Computed values

We ran r²SCAN+rVV10 on an S atom (in SH; bonded to H, and to 3 Ru of the surface) of the adsorbed product of the step H2S → SH* + H* (H2S dissociates at a bond to H) on Ru(0001)-(2×2) with 0.25 ML of O in hcp sites (surface coverage 0.99 nm⁻²) (remark: the product may have lower forms) and found that its bond length S-H is 1.42 Å, its shortest bond length S-Ru (to the surface) is 2.35 Å, its longest bond length S-Ru (to the surface) is 2.59 Å and its height above the adsorbate-free surface's top heavy atom is 0.7 Å.
When an S atom (in Cl2HHfS; bonded to H and Hf; accepting an H bond from O) of the adsorbed product of the step O-HfCl3* + H2S → O-HfCl2(SH)* + HCl (earlier: HfCl4 binds at O-H and loses Cl as HCl) on (101) face of alpha-cristobalite SiO2 carrying 4.9 hydroxyls per square nanometre as single silanols (surface coverage 0.61 nm⁻²) is calculated with r²SCAN+rVV10 (remark: the product may have lower forms), the bond length S-H is 1.34 Å, the bond length S-Hf is 2.48 Å, the hydrogen-bond length from H to its acceptor (accepted from O) is 2.23 Å and the height above the adsorbate-free surface's top heavy atom is 1.8 Å.
We ran r²SCAN+rVV10 on an S atom (bonded to H and C, and to Si of the surface) of intact adsorbed BuSH on bare Si(100) in the p(2×2) buckled-dimer reconstruction (surface coverage 0.85 nm⁻²) and found that its bond length S-H is 1.36 Å, its bond length S-C is 1.83 Å, its bond length S-Si (to the surface) is 2.32 Å and its height above the adsorbate-free surface's top heavy atom is 1.7 Å.
When an S atom (bonded to H and C, and to Ni of the surface) of intact adsorbed MeSH on clean NiSi(010) surface (indexed in Pnma with b as the shortest axis) (surface coverage 0.89 nm⁻²) is calculated with r²SCAN+rVV10 (remark: the thin slab distorts; the surface is metastable, as it has a lower form; at best metastable, as a reacted form is lower), the bond length S-H is 1.35 Å, the bond length S-C is 1.82 Å, the bond length S-Ni (to the surface) is 2.26 Å and the height above the adsorbate-free surface's top heavy atom is 2.3 Å.
When an S atom (bonded to H and C, and to Ni of the surface) of intact adsorbed EtSH on bare NiAl(110) (coverage 1.08 per nm²) is calculated with r²SCAN+rVV10, the bond length S-H is 1.35 Å, the bond length S-C is 1.83 Å, the bond length S-Ni (to the surface) is 2.23 Å and the height above the adsorbate-free surface's top heavy atom is 2.3 Å.